Simulation summary

compound  symmetry  system  functional  remark  result
Hf<sub>3</sub>S<sub>3</sub>Se<sub>2</sub>Te  -  neutral vacant S site in a sheet, cell size N<sub>atoms</sub> = 36  hybrid DFT (HSE06)  doubtful  net spin magnetization integrated over the cell 0.000 μB
Mg3Au2Ag2  R-3m  (10-11) surface, 11.7 Å film  hybrid DFT (HSE06)  -  DOS within ~0.2 eV of E<sub>F</sub> 0.308 states/eV per atom
(10-10) BaMnP<sub>2</sub>Se<sub>8</sub> surface  P-3, trigonal  thickness t = 15.8 Å  HISS  -  electron affinity 6.04 eV
(010) La<sub>2</sub>In surface  Pnma, orthorhombic  thickness t = 5.5 Å  DFT (r2SCAN)  -  DOS within ~0.2 eV of E<sub>F</sub> 1.399 states/eV per atom